Simulation summary

According to MACE-MPA-0 (machine-learned potential), A15 Nb₃Ir ((111) biaxial strain, ε = +2.4%) has a strain energy per atom of 18.55 meV/atom and an average of the two in-plane principal stresses (tension taken as positive) of 6.993 GPa. According to rev-vdW-DF2, NbSnSe₄ in C2/m has a DOS near EF (about ±0.2 eV) of 0.435 states/eV per atom. According to RPA@r2SCAN, MgGa₂GeO₆ in R3̄ has a ΔEf of -2.21 eV atom⁻¹. At the PET-OMat-S (machine-learned potential) level, Ni₄AuAl₃ in P4/mmm shows a K0 of 162 GPa.